DFT results

crystal; space group; system; functional; result
nickel zinc antimonide (NiZnSb); F4̄3m; C at an interstitial site; r²SCAN; "volume that one added C atom takes up 16.1 Å³; change of the cell's net moment with one C atom added 0.00 μB"
beta-strontium disilicide; I4₁/amd; -; r²SCAN; "shear modulus 42 GPa; Young's modulus 102 GPa"
lithium neodymium titanium oxide (LiNdTi₂O₆); Pmc2₁; -; r²SCAN; formation energy -3.35 eV/atom
lanthanum copper germanide (La₃Cu₄Ge₄); Immm; -; r²SCAN; formation energy -0.68 eV/atom